Calculated properties

Hf3CoC [Cmcm] was studied in DFT-r2SCAN, where its 5d orbital population per Hf atom (occupied states) equals 3.0, its occupied Hf 5d band centre relative to EF equals -2.14 eV, its 3d orbital population per Co atom (occupied states) equals 7.8, its occupied Co 3d band centre relative to EF equals -1.91 eV, its 2p orbital population per C atom (occupied states) equals 3.4 and its occupied C 2p band centre relative to EF equals -3.07 eV.
Within DFT-r2SCAN, SrCaInN [Cmcm] is found to have a zz component of the N electric-field-gradient tensor in its principal axis system of -1.46 ×10²¹ V/m², a ηQ(N) of 0.99, a magnitude of the N quadrupole coupling constant of 0.719 MHz and a position of the highest-frequency peak in the nitrogen NQR spectrum of 0.717 MHz.
AgCuNi2F8 [Cmmm] was studied in r2SCAN+U, where its zz component of the Ni electric-field-gradient tensor in its principal axis system equals -2.37 ×10²¹ V/m², its ηQ(Ni) equals 0.16, its magnitude of the Ni quadrupole coupling constant equals 9.29 MHz and its position of the highest-frequency peak in the nickel NQR spectrum equals 4.66 MHz.
C7H3CdNO4 [P2_1/c] was studied in r2SCAN+rVV10, where its m*e (∥ layers) equals 9.8 m₀, its conduction-band density-of-states effective mass equals 10 m₀, its NC (300 K) equals 8.1e+20 cm^-3, its ΔE to next CB equals 0.00 eV, its mh* equals 5.8 m₀ and its intralayer hole effective mass equals 5.3 m₀.